Simulation summary

At the WC level, a (1 1 0)-oriented surface of L10 VPt (13.2 Å thick film) shows a theoretical band gap of 0.0 eV.

At the HISS level, a (10-10)-oriented surface of Sc3ZnN (R-3c) (5.3 Å thick film) shows a theoretical band gap of 0.0 eV.

At the HSE06 level, the (100) surface of NbNiSi (P4/nmm) (3.5 Å film) shows a theoretical band gap of 0.0 eV.

At the LDA level, BaPtSi3 (I4mm) shows a theoretical band gap of 0.0 eV. Measurements on BaPtSi3 (I4mm) find a band gap of 0 eV (BaNiSn3 type, a metal, no gap).

At the HSEsol level, a (001) slab of HfSnO4 (~10 Å thick, indexed on the ordered crystal's axes, outermost O replaced by S) shows a theoretical band gap of 1.8 eV.

According to optB88-vdW, a (0 0 1)-oriented surface of Hf8Al (I4/mmm) (4.3 Å thick film) has a theoretical band gap of 0.0 eV.

According to LDA, ReFeP (Pnma) has a theoretical band gap of 0.0 eV.

At the r2SCAN+SOC level, a (10-10)-oriented surface of Y3PtPd2In3 (P-62m) (6.6 Å thick film) shows a theoretical band gap of 0.0 eV.

According to HISS, V8Cr (I4/mmm) has a theoretical band gap of 0.0 eV.

At the PBEsol level, a (1 1 0)-oriented surface of Ba2Mg3Pt2 (C2/m) (4.0 Å thick film) shows a theoretical band gap of 0.0 eV.

At the HSE06 level, YSc4 (I4/m) shows a theoretical band gap of 0.0 eV.

At the HSE12s level, a (010) slab of CaIr2B2 (film thickness ~9 Å) shows a theoretical band gap of 0.0 eV.

At the HSE06 level, MgTaN2 (I41/amd) shows a theoretical band gap of 0.0 eV.

At the HSE06 level, a (0 0 1)-oriented surface of Te (Pm-3m) (6.5 Å thick film) shows a theoretical band gap of 0.0 eV. Experimentally, bulk Te (P3121) has a band gap of 0.33 eV (298 K).

At the LDA level, ScNiCuSn (F-43m) shows a theoretical band gap of 0.0 eV.

At the r2SCAN level, a sheet of Nb2WS4Se2 (Cm) (1 layer) shows a theoretical band gap of 0.0 eV.